Relaxed structures from a DFT study of Si on Hf's site next to interstitial H in HfSiO4 (I41/amd)

They can include metastable forms and reference structures, such as a clean host or a free molecule. Learned potentials proposed many of the starting structures, and made any amorphous part.

A periodic cell (HHf29O120Si31, charge +2, net moment 1 μB), relaxed in HSE06:
181
Lattice="9.8859 3.2953 8.9375 3.2953 -9.8859 -8.9375 -3.2953 9.8859 -8.9375" pbc="T T T"
O 0.044 1.256 -15.939
Si 0.03 0.018 -14.889
O 1.213 -3.278 -14.481
O 1.243 0.037 -13.808
Hf 3.32 -0.066 -13.364
Si -0.114 3.303 -13.341
O 3.282 -2.086 -12.998
O 3.124 1.984 -12.725
O -0.045 2.08 -12.305
O -0.074 4.513 -12.281
Si 3.293 -3.308 -11.913
Si 3.235 3.384 -11.824
O 2.114 0.045 -11.49
O 4.527 -0.048 -11.494
O -2.088 6.606 -11.499
O 2.085 -3.307 -10.838
O 4.506 -3.279 -10.84
O 2.034 3.308 -10.765
O 4.477 3.339 -10.806
Si 3.301 -6.596 -10.441
Si 3.332 0.004 -10.401
Hf -0.043 3.305 -10.373
Hf 6.571 3.294 -10.435
O 6.601 -1.231 -10.006
O 0.011 1.215 -10.006
O 6.595 1.203 -10.015
O -0.009 5.403 -9.983
O 3.325 -7.793 -9.343
O 3.332 -5.394 -9.346
O 3.3 -1.218 -9.342
O 3.335 1.217 -9.337
O 3.274 5.391 -9.332
Hf 3.301 -3.3 -8.93
Si 0.059 -0.001 -8.944
Si 6.599 -0.017 -8.938
Hf 3.29 3.302 -8.892
Si -0.006 6.626 -8.922
Hf -3.288 9.888 -8.929
O 5.383 -3.426 -8.501
O 1.222 -3.305 -8.52
O 1.199 3.298 -8.485
O 5.388 3.284 -8.524
O 7.817 3.3 -8.522
O 1.245 0.004 -7.85
O 5.395 -0.047 -7.851
O 5.539 -6.608 -7.805
O 7.802 -0.037 -7.849
O -1.211 6.637 -7.837
O 1.2 6.644 -7.839
Hf 3.279 -6.584 -7.475
Si 6.608 -3.508 -7.441
Hf 3.31 -0.012 -7.435
Si -0.017 3.305 -7.424
Si 6.602 3.273 -7.449
Hf 3.295 6.611 -7.443
O 3.292 -4.532 -7.028
O 3.32 -2.105 -7.03
O 3.305 2.079 -7.028
O 9.91 2.108 -7.037
O 3.294 4.517 -7.029
Si 7.035 -6.595 -6.61
O 6.708 -4.874 -6.463
O 6.6 2.049 -6.379
O -0.028 2.088 -6.354
O -0.02 4.532 -6.363
O 6.595 4.486 -6.37
O 6.586 -2.319 -6.338
O 0.003 8.898 -6.35
Si 3.304 -3.315 -5.951
Hf 6.594 -0.045 -5.971
Si 3.295 3.297 -5.964
Hf -0.007 6.61 -5.974
Hf 6.568 6.58 -5.965
Hf 0.005 -0.002 -5.931
O 4.511 -0.034 -5.552
O 2.067 6.629 -5.551
O 4.495 6.608 -5.557
O 8.662 6.562 -5.562
O 2.079 -0.015 -5.545
O 8.672 -0.015 -5.547
O 4.478 -6.474 -5.435
H 5.119 -5.81 -5.107
O 4.524 -3.389 -4.88
O 2.091 -3.292 -4.877
O 8.657 -3.329 -4.882
O 2.076 3.296 -4.898
O 4.509 3.294 -4.891
O 8.695 3.293 -4.889
O 2.073 9.927 -4.893
Si 3.297 -0.017 -4.476
Si 9.885 -0.002 -4.467
Hf -0.014 3.299 -4.468
Hf 6.602 3.28 -4.488
Si 3.284 6.612 -4.479
Hf 6.6 -3.307 -4.403
O 6.585 -1.228 -4.07
O -0.016 1.205 -4.059
O 6.587 1.192 -4.076
O 0.001 5.386 -4.066
O 6.582 5.374 -4.06
O 6.589 7.799 -4.061
O 6.464 -5.365 -3.979
O 9.766 -5.382 -3.443
O 3.3 -1.225 -3.396
O 9.882 -1.219 -3.397
O 3.297 1.202 -3.416
O 9.897 1.213 -3.395
O 3.286 5.393 -3.418
O 3.287 7.822 -3.402
Hf 3.28 -3.288 -2.96
Hf 9.879 -3.301 -2.986
Si 6.589 -0.009 -2.988
Hf 3.294 3.299 -3.045
Hf 9.881 3.293 -2.981
Si 6.574 6.588 -2.983
Hf 3.31 9.894 -2.987
O 11.963 -3.303 -2.563
O 1.206 3.294 -2.59
O 5.38 3.29 -2.571
O 7.815 3.288 -2.601
O 5.377 9.895 -2.564
O 5.363 -3.257 -2.537
O 7.791 -3.285 -2.547
O 1.197 -0.013 -1.897
O 5.378 -0.006 -1.906
O 7.805 -0.013 -1.916
O 5.363 6.595 -1.907
O 7.78 6.596 -1.895
Si 6.579 -3.28 -1.465
Hf 3.293 0.003 -1.503
Hf 9.887 -0.01 -1.49
Si 6.612 3.298 -1.523
Hf 3.289 6.601 -1.504
Si 6.587 9.895 -1.484
O 3.259 2.082 -1.158
O 9.89 -4.516 -1.094
O 9.888 -2.09 -1.078
O 3.279 -2.048 -1.055
O 9.923 2.086 -1.083
O 3.265 4.514 -1.148
O 6.59 -2.068 -0.393
O 6.662 2.09 -0.442
O 6.651 4.509 -0.441
O 6.59 8.681 -0.406
O 6.587 11.106 -0.403
Si 3.272 3.294 -0.132
Si 9.89 -3.306 -0.01
Hf 6.6 0.009 -0.007
Hf 6.576 6.6 -0.005
O 8.681 0.012 0.408
O 2.095 0.148 0.444
O 4.516 0.139 0.42
O 4.509 6.484 0.41
O 8.658 6.594 0.43
O 4.593 3.277 0.885
O 8.682 -3.308 1.073
O 11.113 -3.307 1.062
O 8.733 3.292 1.082
Hf 6.731 3.301 1.41
Si 9.891 -0.001 1.49
Si 3.318 0.226 1.506
Hf 6.588 9.89 1.499
O 6.588 -1.184 1.899
O 6.594 1.245 1.894
O 6.575 5.358 1.897
O 6.577 7.793 1.904
O 3.414 1.572 2.543
O 9.888 -1.216 2.564
O 9.884 1.215 2.566
Si 6.591 0.029 2.972
Si 6.577 6.577 2.977
O 5.17 3.286 3.299
O 7.678 3.297 3.366
O 7.798 0.02 4.055
O 7.787 6.584 4.057
Si 6.433 3.298 4.414
Hf 9.887 -0.004 4.465
O 9.861 2.087 4.874
O 6.458 2.091 5.501
Si 9.867 3.292 5.962
O 8.645 3.301 7.022

A periodic cell (HHf29O120Si31, charge +1), relaxed in HSE06:
181
Lattice="9.8859 3.2953 8.9375 3.2953 -9.8859 -8.9375 -3.2953 9.8859 -8.9375" pbc="T T T"
O 0.045 1.257 -15.946
Si 0.028 0.023 -14.889
O 1.209 -3.274 -14.48
O 1.231 0.056 -13.802
Hf 3.309 0.063 -13.329
Si -0.098 3.303 -13.338
O 3.292 -2.066 -13.006
O 3.293 1.987 -12.801
O -0.044 2.08 -12.302
O -0.077 4.514 -12.277
Si 3.295 -3.275 -11.919
Hf 0.014 -0.006 -11.914
Si 3.25 3.287 -11.894
O 2.08 -0.065 -11.457
O 4.526 -0.074 -11.468
O -2.093 6.609 -11.498
O 2.088 -3.295 -10.836
O 4.508 -3.272 -10.838
O 2.048 3.286 -10.784
O 4.474 3.348 -10.81
Si 3.3 -6.591 -10.445
Si 3.307 -0.023 -10.403
Hf -0.008 3.304 -10.378
Hf 6.549 3.291 -10.44
O 6.607 -1.237 -10
O 0.009 1.211 -10.002
O 6.593 1.2 -10.013
O -0.006 5.407 -9.978
O 3.325 -7.791 -9.349
O 3.33 -5.392 -9.348
O 3.311 -1.227 -9.315
O 3.317 1.199 -9.342
O 3.269 5.397 -9.33
Hf 3.298 -9.881 -8.935
Hf 3.304 -3.298 -8.928
Si 0.048 -0.005 -8.941
Si 6.599 -0.02 -8.937
Hf 3.286 3.298 -8.938
Si -0.007 6.631 -8.917
O 5.388 -3.437 -8.5
O 1.223 -3.306 -8.518
O 1.204 3.308 -8.489
O 5.385 3.28 -8.527
O 7.815 3.297 -8.521
O 5.519 -6.6 -7.82
O 5.397 -0.051 -7.848
O 1.236 -0.002 -7.848
O 7.803 -0.04 -7.848
O -1.214 6.65 -7.834
O 1.201 6.665 -7.838
Hf 3.294 -6.58 -7.473
Si 6.599 3.269 -7.451
Si 6.613 -3.522 -7.439
Hf 3.308 -0.011 -7.441
Si -0.012 3.325 -7.424
Hf 3.296 6.606 -7.446
O 3.292 -4.531 -7.025
O 3.317 -2.106 -7.021
O 3.304 2.076 -7.038
O 9.91 2.111 -7.036
O 3.298 4.517 -7.037
Si 7.041 -6.613 -6.602
O 6.713 -4.889 -6.462
O 6.597 2.044 -6.38
O -0.021 2.101 -6.357
O 6.595 4.484 -6.372
O -0.015 4.55 -6.361
O 6.586 -2.333 -6.338
O -0.003 8.912 -6.342
Hf 6.592 -0.057 -5.968
Si 3.298 3.296 -5.977
Hf 6.578 6.578 -5.965
Hf -0.003 6.664 -5.955
Si 3.301 -3.315 -5.945
Hf 0.001 0.007 -5.933
O 4.51 -0.035 -5.551
O 2.078 6.627 -5.553
O 4.506 6.606 -5.557
O 8.677 6.562 -5.563
O 2.075 -0.011 -5.546
O 8.671 -0.017 -5.547
O 4.496 -6.463 -5.417
H 5.186 -5.873 -5.019
O 4.514 -3.376 -4.869
O 2.084 -3.296 -4.875
O 8.658 -3.332 -4.883
O 2.081 3.298 -4.904
O 4.511 3.292 -4.898
O 8.689 3.292 -4.895
O 2.084 9.92 -4.882
Si 3.294 -0.017 -4.478
Si 9.882 -0.003 -4.466
Hf -0.012 3.32 -4.475
Hf 6.607 3.276 -4.488
Si 3.292 6.612 -4.481
Hf 6.592 -3.34 -4.392
O 6.587 -1.232 -4.074
O -0.02 1.214 -4.063
O 6.589 1.189 -4.076
O 0.002 5.402 -4.061
O 6.59 5.374 -4.061
O 6.597 7.798 -4.06
O 6.427 -5.333 -3.941
O 9.763 -5.384 -3.45
O 3.29 -1.222 -3.397
O 9.883 -1.222 -3.398
O 3.296 1.204 -3.42
O 9.882 1.209 -3.391
O 3.292 5.391 -3.422
O 3.3 7.817 -3.399
Hf 3.295 3.299 -3.051
Hf 3.281 -3.289 -2.956
Hf 9.876 -3.303 -2.988
Si 6.59 -0.016 -2.991
Si 6.586 6.586 -2.981
Hf 3.291 9.891 -2.988
O 11.962 -3.297 -2.567
O 1.207 3.299 -2.594
O 5.381 3.289 -2.573
O 7.816 3.284 -2.602
O 5.371 9.893 -2.565
O 7.793 -3.279 -2.543
O 5.355 -3.228 -2.525
O 1.192 -0.008 -1.903
O 5.377 -0.008 -1.912
O 7.803 -0.019 -1.915
O 5.37 6.592 -1.908
O 7.79 6.593 -1.892
Si 6.578 -3.279 -1.466
Hf 3.29 0.001 -1.506
Hf 9.889 -0.008 -1.489
Si 6.614 3.295 -1.524
Hf 3.292 6.599 -1.504
Si 6.581 9.896 -1.485
O 3.258 2.082 -1.16
O 3.264 4.513 -1.155
O 9.894 -4.516 -1.096
O 9.893 -2.09 -1.078
O 3.269 -2.048 -1.058
O 9.889 2.075 -1.066
O 6.599 -2.068 -0.391
O 6.657 2.088 -0.441
O 6.651 4.506 -0.442
O 6.59 8.683 -0.406
O 6.58 11.107 -0.405
Si 3.264 3.295 -0.134
Si 9.896 -3.308 -0.01
Hf 6.599 0.005 -0.007
Hf 6.588 6.599 -0.008
O 8.681 0.004 0.412
O 2.094 0.136 0.429
O 4.515 0.115 0.403
O 4.514 6.476 0.41
O 8.665 6.603 0.43
O 4.584 3.286 0.878
O 8.689 -3.31 1.074
O 11.12 -3.308 1.061
O 8.725 3.301 1.089
Hf 6.719 3.3 1.414
Si 9.892 -0.001 1.492
Si 3.319 0.213 1.494
Hf 6.591 9.893 1.501
O 6.589 -1.187 1.9
O 6.591 1.24 1.892
O 6.584 5.363 1.893
O 6.577 7.796 1.904
O 3.423 1.57 2.483
O 9.892 -1.217 2.566
O 9.882 1.216 2.567
Si 6.589 0.024 2.975
Si 6.577 6.579 2.976
O 5.202 3.291 3.265
O 7.685 3.295 3.368
O 7.803 0.016 4.051
O 7.789 6.588 4.055
Si 6.435 3.292 4.411
Hf 9.883 -0.002 4.468
O 9.858 2.092 4.872
O 6.473 2.09 5.501
Si 9.859 3.3 5.958
O 8.639 3.307 7.02

A periodic cell (HHf29O120Si31, charge -1), relaxed in HSE06:
181
Lattice="9.8859 3.2953 8.9375 3.2953 -9.8859 -8.9375 -3.2953 9.8859 -8.9375" pbc="T T T"
O -0.051 1.192 -15.992
Si 0.009 0.007 -14.895
O 1.218 -3.299 -14.479
O 1.236 0.042 -13.831
Si -0.101 3.296 -13.402
Hf 3.308 0.014 -13.348
O 3.295 -2.087 -12.99
O 3.4 2.008 -12.906
O -0.058 2.085 -12.306
O -0.041 4.505 -12.304
Si 3.296 -3.297 -11.913
Hf 0.004 0.016 -11.919
Si 3.302 3.289 -11.934
O 4.52 -0.062 -11.478
O 2.086 -0.027 -11.487
O -2.083 6.596 -11.505
O 2.082 -3.278 -10.843
O 4.511 -3.303 -10.843
O 2.077 3.237 -10.838
O 4.504 3.261 -10.806
Si 3.272 -6.593 -10.422
Si 3.301 -0.019 -10.412
Hf 0.005 3.298 -10.436
Hf 6.564 3.296 -10.423
O 6.603 -1.203 -10.005
O 0.015 1.211 -10.008
O 6.588 1.217 -10.029
O -0.004 5.379 -10.001
O 3.211 -7.832 -9.392
O 3.236 -5.359 -9.382
O 3.279 5.376 -9.363
O 3.297 -1.225 -9.334
O 3.293 1.197 -9.345
Hf 3.286 3.289 -8.96
Hf 3.301 -3.314 -8.929
Si 0.039 -0.003 -8.946
Si 6.598 0.019 -8.937
Si -0.008 6.596 -8.936
O 1.209 -3.276 -8.523
O 5.387 -3.289 -8.535
O 1.205 3.3 -8.523
O 5.37 3.301 -8.515
O 7.789 3.282 -8.531
O 5.231 -6.651 -8.058
O 1.23 -0.004 -7.854
O 7.819 0.05 -7.876
O 5.378 0.054 -7.877
O -1.216 6.592 -7.854
O 1.203 6.607 -7.857
Hf 3.287 6.581 -7.458
Hf 3.317 -6.589 -7.397
Si 6.601 -3.228 -7.442
Hf 3.319 -0.002 -7.447
Si -0.006 3.294 -7.449
Si 6.585 3.301 -7.447
O 3.261 -4.487 -7.049
O 3.306 -2.071 -7.02
O 3.283 2.082 -7.036
O 9.908 2.078 -7.022
O 3.282 4.509 -7.035
O 6.568 -1.949 -6.456
O 0.003 2.077 -6.376
O 6.595 2.099 -6.363
O -0.003 4.508 -6.373
O 6.576 4.511 -6.37
O -0.015 8.692 -6.362
O 6.677 -4.355 -6.336
Si 7.185 -7.062 -6.228
Si 3.294 -3.294 -5.955
Si 3.287 3.294 -5.963
Hf -0.006 6.591 -5.954
Hf 6.549 6.595 -5.97
Hf 0.032 0.002 -5.945
Hf 6.597 0.016 -5.947
H 6.111 -6.294 -5.763
O 4.295 -6.615 -5.592
O 4.475 6.586 -5.552
O 2.087 -0.001 -5.54
O 4.509 0.021 -5.544
O 8.686 0.008 -5.548
O 2.063 6.591 -5.536
O 8.503 6.605 -5.452
O 2.072 -3.294 -4.887
O 4.491 -3.29 -4.869
O 8.7 -3.251 -4.865
O 2.078 3.294 -4.88
O 4.5 3.292 -4.886
O 8.685 3.295 -4.876
O 2.096 9.871 -4.875
Hf 6.595 -3.373 -4.51
Si 3.302 0.001 -4.47
Si 9.891 0.007 -4.467
Hf -0.005 3.297 -4.462
Hf 6.591 3.301 -4.476
Si 3.277 6.585 -4.463
O 6.597 -1.213 -4.077
O 0.005 1.208 -4.055
O -0.003 5.377 -4.054
O 6.604 1.223 -4.04
O 6.531 5.368 -4.039
O 6.525 7.816 -4.035
O 6.618 -5.246 -3.817
O 9.834 -5.39 -3.438
O 3.289 -1.207 -3.391
O 9.906 -1.201 -3.388
O 3.292 1.214 -3.398
O 9.89 1.224 -3.398
O 3.284 5.372 -3.388
O 3.297 7.798 -3.388
Hf 3.31 -3.302 -2.98
Hf 9.87 -3.285 -2.988
Si 6.6 -0.019 -2.993
Hf 3.297 3.295 -2.981
Si 6.567 6.59 -2.98
Hf 3.303 9.871 -2.97
O 11.966 -3.296 -2.595
O 5.382 3.283 -2.578
O 7.81 3.306 -2.562
O 5.379 9.903 -2.558
O 5.347 -3.232 -2.528
O 7.83 -3.224 -2.528
O 1.215 3.294 -2.545
O 1.209 0.004 -1.897
O 5.388 -0.006 -1.912
O 7.81 -0.011 -1.906
O 5.367 6.587 -1.892
O 7.781 6.587 -1.9
Si 6.588 -3.289 -1.501
Hf 3.3 -0.001 -1.508
Hf 9.898 -0.004 -1.49
Si 6.589 3.29 -1.505
Hf 3.292 6.592 -1.469
Si 6.596 9.9 -1.488
O 9.891 -4.508 -1.09
O 3.264 -2.071 -1.064
O 9.91 -2.077 -1.071
O 3.348 2.075 -1.1
O 9.892 2.081 -1.077
O 3.364 4.503 -1.06
O 6.587 -2.089 -0.398
O 6.607 2.083 -0.419
O 6.571 4.49 -0.407
O 6.594 8.684 -0.415
O 6.605 11.11 -0.411
Hf 13.166 -6.57 0.005
Si 9.893 -3.298 -0.003
Hf 6.609 -0.027 -0.017
Si 3.223 3.276 -0.014
Hf 6.576 6.607 -0.011
O 2.095 0.049 0.436
O 4.529 -0.037 0.389
O 8.675 0.006 0.412
O 4.511 6.639 0.394
O 8.661 6.575 0.419
O 8.655 -3.299 1.05
O 11.08 -3.3 1.093
O 4.455 3.169 1.121
O 8.704 3.295 1.066
Hf 6.692 3.291 1.434
Si 3.332 -0.034 1.465
Si 9.886 0.009 1.491
Hf 6.588 9.893 1.492
O 6.593 -1.217 1.905
O 6.6 1.206 1.891
O 6.563 5.348 1.912
O 6.594 7.791 1.892
O 3.505 1.209 2.539
O 9.864 -1.2 2.566
O 9.881 1.226 2.562
Si 6.6 -0.007 2.979
Si 6.588 6.582 2.974
O 5.404 3.132 3.334
O 7.799 3.302 3.376
O 7.815 6.574 4.032
O 7.809 0.008 4.055
Hf 9.891 -0.007 4.474
Si 6.605 3.262 4.467
O 9.889 2.087 4.88
O 6.593 2.064 5.535
Si 9.882 3.294 5.965
O 8.654 3.281 7.017

A periodic cell (HHf29O120Si31, charge -1), relaxed in HSE06:
181
Lattice="9.8859 3.2953 8.9375 3.2953 -9.8859 -8.9375 -3.2953 9.8859 -8.9375" pbc="T T T"
O -0.055 1.184 -15.995
Si 0.007 0.001 -14.896
O 1.225 -3.304 -14.479
O 1.239 0.034 -13.834
Hf 3.308 -0.044 -13.368
Si -0.099 3.29 -13.407
O 3.487 2.125 -13.109
O 3.303 -2.097 -12.984
O -0.07 2.08 -12.308
O -0.027 4.501 -12.312
Si 3.325 3.317 -11.967
Si 3.3 -3.315 -11.91
Hf -0.006 0.014 -11.917
O 2.1 0.027 -11.517
O 4.511 -0.013 -11.501
O -2.077 6.591 -11.505
O 2.093 3.187 -10.896
O 2.083 -3.279 -10.848
O 4.515 -3.319 -10.843
O 4.514 3.224 -10.838
Si 3.273 -6.595 -10.418
Si 3.301 -0.006 -10.419
Hf 0.006 3.291 -10.45
Hf 6.58 3.291 -10.423
O 6.593 -1.205 -10.008
O 0.012 1.207 -10.01
O 6.589 1.213 -10.028
O 0.008 5.372 -10.009
O 3.2 -7.838 -9.393
O 3.219 -5.355 -9.387
O 3.295 -1.223 -9.357
O 3.283 5.362 -9.382
O 3.291 1.198 -9.342
Hf 3.293 3.281 -8.968
Hf 3.302 -3.318 -8.931
Si 0.02 -0.007 -8.943
Si 6.596 0.016 -8.936
Si -0.002 6.586 -8.941
O 1.211 -3.276 -8.524
O 5.387 -3.275 -8.538
O 1.213 3.293 -8.546
O 5.369 3.301 -8.524
O 7.788 3.278 -8.532
O 5.206 -6.644 -8.094
O 1.222 -0.009 -7.859
O 5.373 0.059 -7.879
O 7.82 0.054 -7.879
O -1.21 6.576 -7.858
O 1.208 6.591 -7.86
Si 0.005 3.282 -7.461
Hf 3.292 6.572 -7.457
Hf 3.33 -6.595 -7.4
Si 6.599 -3.202 -7.443
Hf 3.314 -0.001 -7.447
Si 6.583 3.306 -7.45
O 3.273 -4.489 -7.046
O 3.305 -2.071 -7.028
O 3.283 2.082 -7.037
O 9.909 2.071 -7.02
O 3.283 4.502 -7.04
O 6.569 -1.919 -6.462
O 0.017 2.069 -6.384
O 6.592 2.106 -6.365
O 0.009 4.494 -6.383
O 6.574 4.514 -6.373
O -0.012 8.661 -6.36
O 6.657 -4.31 -6.325
Si 7.146 -7.15 -5.958
H 6.156 -6.164 -5.96
Si 3.297 -3.292 -5.958
Hf 0.025 -0.004 -5.956
Si 3.288 3.292 -5.958
Hf -0.001 6.561 -5.963
Hf 6.553 6.595 -5.97
Hf 6.597 0.033 -5.945
O 4.304 -6.658 -5.588
O 2.087 -0.001 -5.541
O 4.508 0.027 -5.543
O 8.69 0.01 -5.547
O 2.064 6.576 -5.531
O 4.477 6.573 -5.546
O 8.504 6.616 -5.451
O 2.074 -3.296 -4.89
O 4.491 -3.274 -4.868
O 8.708 -3.244 -4.861
O 2.08 3.291 -4.875
O 4.502 3.292 -4.883
O 8.686 3.292 -4.874
O 2.096 9.861 -4.877
Hf 6.598 -3.335 -4.516
Si 3.3 0.004 -4.467
Si 9.896 0.006 -4.469
Hf 0.003 3.283 -4.462
Hf 6.586 3.307 -4.472
Si 3.279 6.573 -4.456
O 6.599 -1.198 -4.076
O 0.009 1.203 -4.055
O -0.002 5.367 -4.058
O 6.606 1.231 -4.035
O 6.536 5.368 -4.037
O 6.526 7.815 -4.032
O 6.638 -5.211 -3.822
O 9.858 -5.393 -3.423
O 3.289 -1.204 -3.389
O 9.911 -1.2 -3.387
O 3.293 1.214 -3.391
O 9.898 1.225 -3.401
O 3.287 5.364 -3.373
O 3.294 7.789 -3.385
Hf 3.315 -3.3 -2.983
Hf 9.877 -3.284 -2.985
Si 0.005 -0.007 -2.972
Si 6.602 -0.009 -2.987
Si 6.57 6.59 -2.977
Hf 3.314 9.863 -2.965
Hf 3.301 3.288 -2.949
O 11.972 -3.3 -2.597
O 5.387 3.279 -2.578
O 7.81 3.307 -2.554
O 5.384 9.897 -2.553
O 5.352 -3.223 -2.532
O 7.838 -3.209 -2.524
O 1.218 3.292 -2.536
O 1.215 0.003 -1.894
O 5.39 -0.008 -1.906
O 7.813 -0.008 -1.904
O 5.371 6.586 -1.888
O 7.786 6.585 -1.9
Si 6.593 -3.288 -1.504
Hf 3.304 0.003 -1.5
Hf 9.9 -0.006 -1.49
Si 6.586 3.285 -1.497
Hf 3.299 6.572 -1.459
Si 6.604 9.895 -1.486
O 9.89 -4.51 -1.087
O 3.269 -2.077 -1.062
O 9.917 -2.079 -1.07
O 3.363 2.068 -1.078
O 9.9 2.082 -1.084
O 3.399 4.488 -1.022
O 6.588 -2.096 -0.392
O 6.602 2.074 -0.417
O 6.554 4.486 -0.4
O 6.599 8.679 -0.414
O 6.612 11.106 -0.41
Hf 13.168 -6.572 0.005
Si 9.897 -3.3 -0.001
Hf 6.61 -0.029 -0.01
Hf 6.579 6.599 -0.005
Si 3.268 3.256 0.05
O 4.531 -0.051 0.405
O 2.095 0.034 0.442
O 8.678 0 0.41
O 8.669 6.569 0.413
O 4.513 6.655 0.399
O 8.655 -3.302 1.049
O 11.081 -3.302 1.096
O 8.684 3.286 1.062
O 4.461 3.098 1.191
Hf 6.629 3.28 1.448
Si 3.329 -0.054 1.471
Si 9.888 0.005 1.49
Hf 6.589 9.888 1.489
O 6.599 -1.231 1.911
O 6.609 1.191 1.899
O 6.559 5.349 1.914
O 6.601 7.79 1.893
O 9.864 -1.203 2.566
O 3.465 1.158 2.579
O 9.882 1.22 2.563
Si 6.607 -0.021 2.983
Si 6.593 6.581 2.975
O 5.428 3.129 3.376
O 7.812 3.303 3.377
O 7.823 6.569 4.03
O 7.812 -0.004 4.063
Hf 9.896 -0.009 4.475
Si 6.641 3.259 4.484
O 9.893 2.081 4.882
O 6.628 2.057 5.546
O 8.664 3.274 7.02

A periodic cell (HHf29O120Si31, charge +2, net moment 1 μB), relaxed in DD-r2SCAN (26.9% exact exchange):
181
Lattice="9.8282 3.2761 8.9057 3.2761 -9.8282 -8.9057 -3.2761 9.8282 -8.9057" pbc="T T T"
O 0.044 1.249 -15.878
Si 0.029 0.016 -14.836
O 1.207 -3.259 -14.426
O 1.239 0.037 -13.766
Hf 3.296 -0.075 -13.315
Si -0.104 3.281 -13.297
O 3.264 -2.078 -12.948
O 3.118 1.991 -12.691
O -0.032 2.065 -12.27
O -0.065 4.487 -12.246
Si 3.273 -3.293 -11.869
Si 3.222 3.391 -11.779
O -2.075 6.566 -11.454
O 2.097 0.037 -11.449
O 4.496 -0.041 -11.45
O 2.07 -3.289 -10.803
O 4.481 -3.262 -10.805
O 4.454 3.32 -10.768
O 2.024 3.288 -10.736
Si 3.282 -6.558 -10.404
Si 3.303 0.001 -10.365
Hf 6.534 3.275 -10.396
Hf -0.04 3.285 -10.338
O 6.559 -1.225 -9.967
O 0.01 1.208 -9.966
O 6.555 1.197 -9.975
O -0.01 5.369 -9.945
O 3.307 -7.751 -9.315
O 3.314 -5.361 -9.317
O 3.28 -1.214 -9.312
O 3.309 1.21 -9.308
O 3.255 5.358 -9.305
Hf 3.28 -3.28 -8.898
Si 0.056 -0.002 -8.911
Si 6.559 -0.017 -8.906
Hf 3.271 3.281 -8.861
Si -0.007 6.586 -8.891
Hf -3.269 9.829 -8.898
O 5.349 -3.405 -8.466
O 1.216 -3.286 -8.484
O 1.194 3.278 -8.453
O 5.354 3.264 -8.488
O 7.773 3.28 -8.487
O 5.5 -6.572 -7.78
O 1.236 0.002 -7.825
O 5.36 -0.046 -7.827
O 7.758 -0.039 -7.826
O -1.207 6.596 -7.814
O 1.195 6.604 -7.816
Hf 3.263 -6.547 -7.45
Si 6.567 -3.485 -7.412
Hf 3.289 -0.012 -7.409
Si -0.017 3.285 -7.399
Si 6.564 3.253 -7.421
Hf 3.276 6.572 -7.415
O 3.272 -4.509 -6.998
O 3.3 -2.092 -6.999
O 3.285 2.065 -6.999
O 9.851 2.092 -7.007
O 3.274 4.491 -7
Si 6.986 -6.559 -6.581
O 6.659 -4.847 -6.442
O 6.562 2.034 -6.36
O 6.558 4.461 -6.351
O 6.547 -2.297 -6.319
O -0.028 2.073 -6.337
O -0.02 4.506 -6.346
O 0.002 8.835 -6.33
Hf 6.554 -0.048 -5.95
Hf -0.007 6.573 -5.955
Si 3.283 -3.296 -5.929
Si 3.277 3.278 -5.942
Hf 6.532 6.54 -5.943
O 2.062 -0.015 -5.52
O 4.485 -0.033 -5.528
O 8.619 -0.016 -5.523
O 8.615 6.522 -5.538
O 2.054 6.589 -5.526
O 4.472 6.569 -5.532
O 4.465 -6.434 -5.421
H 5.056 -5.716 -5.14
O 4.5 -3.376 -4.868
O 2.077 -3.272 -4.862
O 8.605 -3.306 -4.868
O 2.062 3.276 -4.885
O 4.485 3.275 -4.878
O 8.644 3.273 -4.874
O 2.056 9.87 -4.878
Si 3.276 -0.017 -4.46
Si 9.826 -0.003 -4.451
Hf -0.014 3.279 -4.453
Hf 6.565 3.261 -4.471
Si 3.265 6.573 -4.462
Hf 6.564 -3.28 -4.385
O 6.548 1.19 -4.055
O 6.448 -5.31 -3.956
O 6.544 -1.217 -4.049
O -0.018 1.199 -4.04
O 0.001 5.35 -4.047
O 6.545 5.341 -4.041
O 6.552 7.755 -4.042
O 9.707 -5.349 -3.433
O 3.281 -1.219 -3.388
O 9.824 -1.214 -3.388
O 3.276 1.196 -3.407
O 9.839 1.207 -3.386
O 3.267 5.359 -3.408
O 3.266 7.778 -3.393
Hf 9.822 -3.281 -2.974
Si 6.549 -0.004 -2.975
Hf 3.275 3.279 -3.033
Hf 9.828 3.271 -2.969
Si 6.537 6.549 -2.972
Hf 3.288 9.837 -2.975
Hf 3.262 -3.27 -2.949
O 11.891 -3.284 -2.55
O 1.202 3.274 -2.577
O 5.346 3.272 -2.557
O 7.771 3.271 -2.586
O 5.342 9.836 -2.551
O 7.749 -3.256 -2.529
O 5.329 -3.232 -2.521
O 1.191 -0.014 -1.894
O 5.344 -0.004 -1.9
O 7.76 -0.011 -1.911
O 5.331 6.557 -1.903
O 7.739 6.556 -1.894
Si 6.541 -3.257 -1.458
Hf 3.273 0.003 -1.497
Hf 9.828 -0.01 -1.484
Si 6.573 3.28 -1.517
Hf 3.27 6.561 -1.498
Si 6.548 9.836 -1.479
O 9.832 -4.491 -1.085
O 9.832 -2.075 -1.069
O 3.241 2.068 -1.147
O 9.861 2.07 -1.073
O 3.246 4.489 -1.136
O 3.259 -2.035 -1.047
O 6.55 -2.053 -0.392
O 6.619 2.077 -0.442
O 6.608 4.484 -0.442
O 6.552 8.628 -0.409
O 6.547 11.041 -0.406
Si 3.252 3.273 -0.128
Si 9.832 -3.287 -0.009
Hf 6.559 0.01 -0.004
Hf 6.538 6.561 -0.005
O 8.627 0.011 0.413
O 2.079 0.144 0.449
O 4.489 0.138 0.426
O 4.482 6.446 0.415
O 8.606 6.553 0.432
O 4.56 3.256 0.889
O 8.63 -3.289 1.067
O 11.05 -3.289 1.055
O 8.677 3.274 1.075
Hf 6.686 3.282 1.405
Si 9.832 -0.001 1.485
Si 3.296 0.221 1.505
Hf 6.549 9.832 1.494
O 6.547 -1.178 1.899
O 6.55 1.241 1.893
O 6.531 5.324 1.896
O 6.54 7.748 1.9
O 3.386 1.56 2.536
O 9.83 -1.211 2.552
O 9.824 1.21 2.554
Si 6.55 0.029 2.964
Hf 9.828 3.274 2.996
Si 6.538 6.539 2.967
O 5.125 3.264 3.3
O 7.629 3.278 3.358
O 7.751 0.021 4.039
O 7.744 6.545 4.038
Hf 9.828 -0.004 4.45
Si 6.39 3.279 4.399
O 9.801 2.072 4.861
O 6.418 2.078 5.479
Si 9.809 3.272 5.941
O 8.593 3.281 6.994
